Simulation summary

r2SCAN-D4//ωB97X-D3(BJ) predicts that the gas-phase abstraction Ru(cymene)(tmm) + F → Ru(cyclo[C(CH(CH3)2)CHCHC(CH2)CHCH])(tmm) + HF (cymene: p-cymene, tmm: trimethylenemethane) (remark: the same calculation in ωB97M-V missed its lab check on activation energies) has a 298 K activation enthalpy for the doublet channel measured from the separated-reactant asymptote of -191.6 kJ/mol. r²SCAN gives Ru-for-Ti substitutional defect at the coincidence heterointerface between C54 TiSi2(001) and bcc Ta(110) (1 solute atom per 1.18 nm², 6:15 surface cell match, 10.7° rotation, Ta strained by 1.6% and 0.2%, a < b < c setting) (remark: not checked against measurements; an idealized interface, with no sites tried inside the Ta) an E_seg,min (from a substitutional site in bulk TiSi2, negative if bound) of -0.75 eV. ωB97M-V/C-PCM//B3LYP-D4 predicts that Si-H scission in SiH2(CH3)-H, a cluster model of hydrogen-rich SiC or SiCO, by OH⁻ in water (plus 3 explicit H2O, etchant conc. 1 M, proceeding associatively on a path other than the lowest found) (remark: this method missed its lab check) has a free energy of activation ΔG_act (25 °C, max. rise from reactants or any prior minimum) of 77.3 kJ/mol. RPBE on rescaled rev-vdW-DF2 geometries gives inward hopping of N atoms at the NiSi(010) surface with Ni/Si termination (b < a < c, 1.7 × 10¹⁴ cm⁻² N, initial state the most stable surface site, final state the most stable site up to 2.15 Å deep) (remark: not checked against measurements; a whole plane shifted sideways, so it may depend on the slab's size) an effective barrier for the overall process, ZPE not included of 2.14 eV.